First-principles data

(001)-(2×1) surface of Ge, clean away from the reaction site, reaction SiCl3* → SiCl2* + Cl* (decomposition of an adsorbed fragment; the group's Cl moves to a surface Ge atom that is bonded to its site, and its Si atom bonds to a surface Ge atom that is bonded to its site) at neighbouring atoms of two dimers in one row (Ge-SiCl3 and Ge-Cl), 2.56 nm² cell by RPBE//r²SCAN+rVV10 (remark: r2SCAN+rVV10 missed its lab check on barriers; a state with two lone dangling bonds may have a lower, spin-polarized form) → activation barrier 1.07 eV, ΔE‡_rev 0.27 eV
Ti-doped InGaZnO4 (R3m, 4% of Zn sites, 4.9×10²⁰ cm⁻³), crystal with Ga and Zn in separate layers, periodic array of neutral dopants, at the undoped r2SCAN lattice, no spin-orbit coupling by TASK on r²SCAN geometries (remark: not checked against measurements) → mean energy of the third-lowest Ti d level in the conduction band (above the valence band edge) 5.73 eV, bottom of the third-lowest Ti d level in the conduction band (above the valence band edge) 5.39 eV, top of the third-lowest Ti d level in the conduction band (above the valence band edge) 5.95 eV, filling of the third-lowest Ti d level in the conduction band 0.0 %, share on Ti of the third-lowest Ti d level in the conduction band 38 %
uncovered (110) surface of TiO2 with the rutile structure, ordered monolayer of the carboxylic acid C13H23F3O2 (R-COOH → RCOO* + H*, R = 12,12,12-trifluorododecyl, H* on a surface anion), 2.61 molecules per nm², 1 per cell by rev-vdW-DF2 (remark: sensitive to the slab's thickness) → gauche defect count of the molecular tails 0 per cell, average number of bonds anchoring the adsorbate to the surface 2 per molecule, average O(molecule)–Ti(surface) bond distance 2.07 Å
rhombohedral LaAlO3 [R-3c], Mg on Al's site next to Si on Al's site, in its lowest form at each charge by HSEsol (remark: not checked against measurements) → (1+/2+) charge transition level above the VBM 0.08 eV
lone Bi ad-atom directly on InP(110), with no layer in between, unreacted with the surface by GGA-PBEsol (remark: the same calculation in r2SCAN+rVV10 missed its lab check) → energy released on adsorbing a free atom from vacuum (positive if exothermic) 2.14 eV
alpha-Al2O3, C_{Al}-Ca_{Al} pair, charge 0, atom: C with 3 O at 1.25 to 1.33 Å and 1 Ca at 2.99 Å, part of the defect by r²SCAN ΔSCF (remark: such values missed their lab check) → initial-state C 1s binding-energy shift with respect to the C_Al defect with charge +1 -0.57 eV
gaseous SiMe(OEt)3, name: triethoxy(methyl)silane by G0W0@ωB97X-D3(BJ)//ωB97X-D3(BJ) → binding energy of the occupied level numbered 7 from the HOMO, degenerate sets counted once 13.6 eV, binding energy of the occupied level numbered 8 from the HOMO, degenerate sets counted once 13.8 eV, binding energy of the occupied level numbered 9 from the HOMO, degenerate sets counted once 14.2 eV, binding energy of the occupied level numbered 10 from the HOMO, degenerate sets counted once 14.3 eV, binding energy of the occupied level numbered 11 from the HOMO, degenerate sets counted once 14.7 eV, binding energy of the occupied level numbered 12 from the HOMO, degenerate sets counted once 15.8 eV
bixbyite In2O3 [Ia-3], Ga_{In}-N_{O} pair, charge +3, C1 symmetry by PBEsol at r²SCAN's lattice → N–O bond length at the defect 1.253 Å
freestanding (112)-oriented tetragonal HfO2 (P42/nmc) thin film with a thickness of 8 cation layers, indexed on a 3.6 × 3.6 × 5.2 Å cell, with 2 H2O taken up on each face per 36 Å² cell by one-shot HSE06 on r²SCAN+rVV10 orbitals and geometries (remark: not checked against measurements; it may have no barrier to the lower form; only metastable) → total energy referenced to the bulk monoclinic (P21/c) crystal and isolated H2O molecules at T = 0 K 171.6 meV per cation
gas-phase silylation Ni(dmap)2 + SiH2Cl2 → Ni(SiHCl2)(dmap) + Hdmap, Hdmap: 1-dimethylamino-2-propanol, dmap: 1-dimethylamino-2-propoxide by ωB97X-D3(BJ) (remark: a ground state's spin is unsure) → r(Ni–Si) for the bond formed in the first product 2.36 Å, Mayer bond index for the Ni-Si bond formed in the first product 0.90, Hirshfeld charge q(Ni) in the first product 0.27 e
amorphous In-Zn oxide (In:Zn = 1:1), O atom (bonded to 4 In; 3.93 Å from the defect) at an O vacancy with one H 4.6 Å away (charge -1; as H on metal; the missing O was bonded to 3 In and 1 Zn; the metals nearest to the vacant site are In at 1.7 Å, In at 2.3 Å, In at 2.5 Å, In at 2.5 Å and Zn at 3.5 Å) by r²SCAN (remark: such values missed their lab check; a learned potential made the glass; it may ionize in a larger cell; metals trap two of the electrons, and in HSE06 such forms are almost never as stable as charge +1) → oxygen-17 quadrupolar coupling C_Q -1.39 MHz, electric-field-gradient (EFG) asymmetry η 0.06
amorphous gallium zinc oxide with an atomic Ga:Zn ratio of 1:5, O atom (bonded to 3 Zn; 3.59 Å from the defect) at interstitial H (charge -1; as a hydroxyl; nearest metals Zn at 2.5 Å, Zn at 2.5 Å, Zn at 3.3 Å, Zn at 3.4 Å and Zn at 3.6 Å) by LAK on r²SCAN geometries (remark: such values missed their lab check; a learned potential made the glass; it may ionize in a larger cell; metals trap two of the electrons, and in HSE06 such forms are almost never as stable as charge +1) → oxygen-17 quadrupolar coupling C_Q 4.29 MHz
bare Ir(111), C atom (in CO; bonded to O, and to Ir of the surface) of reacted Co(CO)3(NO) (split into C2CoNO3 (on Ir) and CO (on Ir)), coverage 0.98 per nm² by r²SCAN ΔSCF on r²SCAN+rVV10 geometries (remark: its lab check passed, but had no case like this; other products may be lower) → C 1s binding energy (referenced to the Fermi level, calibrated to one measured line) 286.15 eV
4H-CSi, Mg_{Si}-O_{i} pair, 4H polytype, charge -1, Cs symmetry, local vibrational mode: the 2nd highest of 2, mostly of atoms other than the defect's O by r²SCAN → Δν_harm (¹²C→¹³C, one C at 1.36 Å from defect O) -29.7 1/cm
tetragonal rutile O2Sn, Ga_{Sn}-N_{O} pair, charge -1, spin 1/2, about C2v symmetry, nucleus: O with 2 Sn at 2.03 to 2.04 Å and 1 Ga at 2.04 Å, 2.85 Å from the atom with the most spin, mean of 4 alike by HSE → ¹⁷O A_iso -1.37 MHz, anisotropic ¹⁷O hyperfine coupling constant b (A∥ = a + 2b) -1.81 MHz, nuclear quadrupole coupling constant of ¹⁷O 6.40 MHz, EFG asymmetry (V_xx − V_yy)/V_zz 0.37, Voronoi spin population of the atom 0.008 electrons, p-orbital spin population in the atom's PAW sphere 0.007 electrons
water-induced Ge–Ge bond scission in the GeH2(GeH3)-GeH3 cluster model of germanium in aqueous solution, 4 further explicit waters, in pure water, direct path with no adduct by ωB97M-V/SMD//B3LYP-D4 (remark: this method missed its lab check; the change with temperature is unreliable; ωB97M-V's barriers for Ge and SiGe are far above those from measured etch rates) → Gibbs energy of activation at 80 °C taken as the largest increase from the reactants or any preceding minimum 181.5 kJ mol⁻¹, decadic logarithm of the Eyring–Polanyi rate per bond in s⁻¹ at 80 °C in neat water -14.0, Gibbs energy of activation at 160 °C taken as the largest increase from the reactants or any preceding minimum 195.7 kJ mol⁻¹, decadic logarithm of the Eyring–Polanyi rate per bond in s⁻¹ at 160 °C in neat water -10.6
reaction RhCp(CO)* → Rh(CO)* + (Cp)* on Rh(100) by RPBE//rev-vdW-DF2 (remark: a ligand is bound by another atom than usual; an adsorbate's ring lies on the surface, and has nearly left its metal) → E_TS − E_IS, with the adsorbed reactant as initial state 0.45 eV
2D SiGeSeTe sheet with the SnS prototype structure, Si and Te on the upper face and Ge and Se on the lower face, in a form that is relaxed from a start with the two planes slid opposite ways, and the metals close together between the chalcogens, on the polar form's lattice by r²SCAN+rVV10 (remark: not checked against measurements; the gap closes away from the polar form, so it's sensitive to the k-mesh) → relative energy E_rel with the polar configuration as reference -358.20 meV per 4-atom cell
alpha-cristobalite SiO2 (101) surface carrying 4.9 × 10¹⁴ single silanols/cm², band of the torsion of OH bonded to Si (one mode per cell) at the reacting site before the step O-HfCl3* + MeOH → O-HfCl2(OMe)* + HCl (earlier: HfCl4 binds at O-H and loses Cl as HCl), 1.6 nm² cell by r²SCAN+rVV10 (remark: not checked against measurements) → integrated IR absorption intensity per cell, polarised along the surface normal 3.5 km/mol
aqueous-phase scission of the titanium–oxygen bond in Ti(OH)F2-OTi(OH)3 (a molecular model for TiO2) by HCl, 3 further explicit waters, etchant at 1 mol/L, its parts already together, a path on which the metal first binds the new group by LC-ωPBE-D3(BJ)/SMD//B3LYP-D4 (remark: this method missed its lab check; the vibrations don't confirm a saddle; the metal has fewer neighbors than in many solids, so may react far more easily than its film; the metal may hold too few waters; ωB97M-V's barriers on metals are below measured ones; forms with a further bridge, which can be much lower, were left out) → Gibbs free energy barrier at 25 °C (largest rise from the reactants or any preceding minimum, including off-path minima) 45.1 kJ mol⁻¹, log10(k_Eyring/s⁻¹) per bond at 25 °C with 1 mol/L pre-associated etchant 4.9
adsorbate-free Pt(111), W atom (in C4O4W; bonded to 4 C, and to 4 Pt of the surface) of the adsorbed product of the step W(CO)5* → W(CO)4* + CO* (earlier: W(CO)6 dissociates at its bond to CO), coverage 0.94 per nm² by r²SCAN on r²SCAN+rVV10 geometries (remark: the program warned about the relaxation's electronic state; the product may have lower forms) → initial-state Bader charge of W (no core hole) 1.57 e, Q_Bader of W (final state, incl. core-hole charge) 1.19 e, increase in the adsorbate's Bader electron population with the core hole (an overestimate of the charge transfer) 1.02
adsorbate-free Si0.5Ge0.5(100)-p(2×2) (buckled dimers), etch step F2(g) → F (on 1 Ge) + F (on 1 Si) (F2 breaking its F-F bond), 1.22 nm² cell by r²SCAN+rVV10 (remark: not checked against measurements; a spin crossing wasn't calculated; no saddle was found; one random arrangement of the alloy) → activation energy E_a referenced to the path's starting point 0.00 eV
gaseous Te(NH2)2, name: diamidotellurium by binary-encounter-Bethe (BEB) theory on G0W0 levels//ωB97X-D3(BJ) (remark: not checked against measurements) → total electron-impact ionization cross section Q_ion(70 eV) 11.2 Å², total electron-impact ionization cross section Q_ion(100 eV) 10.6 Å², total electron-impact ionization cross section Q_ion(200 eV) 8.11 Å², total electron-impact ionization cross section Q_ion(500 eV) 4.63 Å², total electron-impact ionization cross section Q_ion(1000 eV) 2.77 Å²
first TS of the aqueous Hf(OH)3-OHf(OH)3 + H3PO4 reaction (Hf-O bond breaking, cluster model of HfO2), 3 further explicit waters, etchant at 1 mol/L, a path on which the metal first binds the new group; at this point: Hf-O forms by B3LYP-D4/C-PCM → imaginary-mode frequency ν_i (magnitude) 67 1/cm
aluminum nitride (AlN), Sr_{Al}, charge 0, spin 1/2, about Cs symmetry by HSE → integrated spin density summed over all Al sites 0.00 electrons, integrated spin density summed over all N sites 0.95 electrons, integrated spin density summed over all Sr sites 0.05 electrons
a free-standing (001) film of 6 cation layers cut from polar orthorhombic (Pca21) Hf0.5Zr0.5O2, polar axis c, Hf and Zr in alternate planes, with 1 × (F⁻ added on the positive face and H⁺ added on the negative face) per 26 Å² cell by LDA on r²SCAN+rVV10 geometries (remark: not checked against measurements; rough, as the bare film leaves this phase) → reaction energy relative to the bare film per pair of charges added to the surfaces, with uptake of HF (negative if favorable) -1.579 eV
[Cu(NH3)4(H2O)]³⁺(aq), square pyramidal, singlet by B3LYP-D4/C-PCM with no outer waters → O-H bond distance (most positive H) 0.971 Å, ZPE 479.9 kJ mol⁻¹, coordination number of copper 5
amorphous gallium zinc oxide with an atomic Ga:Zn ratio of 1:1, O atom (bonded to 3 Ga at 1.87 to 1.92 Å), defect-free, quenched sample 3 by HSE06 on r²SCAN geometries (remark: such values missed their lab check; a learned potential made the glass) → oxygen-17 quadrupolar coupling C_Q 6.12 MHz
clean TiN(100), ordered monolayer of the sulfonic acid C4H10O3S (R-SO3H → RSO3* + ½ H2, R = butyl), 3.74 molecules per nm², 1 per cell by BEEF-vdW on rev-vdW-DF2 geometries (remark: not checked against measurements) → monolayer formation energy per molecule from the uncoated substrate and the vapor (negative values favorable) -2.50 eV, φ (uncoated substrate) 3.15 eV
gaseous Hf(O)H, name: hydridooxohafnium by binary-encounter-Bethe (BEB) theory on G0W0 levels//ωB97X-D3(BJ) (remark: not checked against measurements) → total electron-impact ionization cross section Q_ion(8 eV) 0.0907 Å², total electron-impact ionization cross section Q_ion(10 eV) 0.466 Å², total electron-impact ionization cross section Q_ion(12 eV) 1.07 Å², total electron-impact ionization cross section Q_ion(15 eV) 2.46 Å², total electron-impact ionization cross section Q_ion(20 eV) 4.21 Å², total electron-impact ionization cross section Q_ion(30 eV) 6.10 Å²
(2×1) Si(100) with one chlorine atom chemisorbed on each atom of the surface dimers, etch step Cl2(g) → Cl (on the site's neighbour Si) + Cl (on the site's own Si), with the surface's Si-Si parted (the first reaction of Cl2 near the Si-Si back bond of (*O)(*Si)(*SiCl)SiCl; O inserted in one of its back bonds), 1.18 nm² cell by r²SCAN+rVV10 → scissile Cl–Cl bond length in the transition-state geometry 2.14 Å
amorphous In-Ga-Zn oxide (In:Ga:Zn = 3:1:1), O atom (bonded to 3 In and 1 Zn at 1.93 to 2.26 Å), defect-free, quenched sample 5 by r²SCAN (remark: such values missed their lab check; a learned potential made the glass; the sign means little, as η is near 1) → oxygen-17 quadrupolar coupling C_Q -2.60 MHz, electric-field-gradient (EFG) asymmetry η 0.98